Ta$_3$Ru$_5$B$_2$ in P4/mbm, No. 127 was studied in r2SCAN, where its K$_0$ equals 305 GPa.